## (110) surface of molybdenum with a 2×1 superstructure of oxygen in threefold hollows at half-monolayer coverage, surface Mo atom (bonded to O and 10 Mo, and to O of the adsorbate; 1.1 Å below the adsorbate-free surface's top heavy atom) beside intact adsorbed H2O, 0.89 nm⁻² coverage
r2SCAN on r2SCAN+rVV10 geometries results
atoms-in-molecules (AIM) charge on Mo in the ground state: 0.50 e
Bader charge of Mo with the core hole (hole charge included): 0.07 e